Simulation summary

## B2 Ir2 Zn1 (101) (I4/mmm, #139), 5.8 Å film
PBEsol results
γ_surf: 2.45 J m-2

## O2 Zr1 (010) (Pca2₁, #29), 15.2 Å film
PBEsol results
γ_surf: 1.79 J m-2
experimental value: O2 Zr1 (amorphous): mean surface energy = 0.7 J/m² (surface enthalpy, derived from calorimetric data)

## wurtzite BN (101̄0), 6.6 Å film
PET-MAD-S 1.6 (machine-learned potential) results
γ_surf: -0.49 J m-2

## Zr2TiNbN4 (C2/m), (010) surface, 6.3 Å film
r2SCAN results
remark: doubtful: it includes the strain energy of another functional's geometry
γ_surf: 2.69 J m-2

## C1 N2 Nb3 (112̄0) (P6̄m2, #187), 7.5 Å film
PBE results
γ_surf: 2.73 J m-2

## Co1 Fe1 Ni1 (112̄0) (P3m1, #156), 8.0 Å film
EAM (force field) results
γ_surf: 1.74 J m-2

## C1 Si3 (112̄0) (R3m, #160), 4.9 Å film
r2SCAN results
γ_surf: 1.20 J m-2

## As2 Co2 Sr1 (101) (I4/mmm, #139), 7.4 Å film
optB88-vdW results
remark: doubtful: it includes the strain energy of another functional's geometry
γ_surf: 1.20 J m-2